First-principles data

near-interface Si dangling bond with three C neighbours in SiO2 on the polar 4H-SiC surfaces, 0.8 Å into the 4H-SiC from interface 1, the Si face, (0001), of 4H-SiC against SiO2, total charge +1, reaction: Si-H → bare Si + H in a nearby bond
functional: HISS
remark: one path at one site in one model; an end point may not be fully relaxed; the same calculation in HSE06 missed its lab check
energy of the final state relative to the neutral passivated site alone and a hole at the valence edge of 4H-SiC: 1.88 eV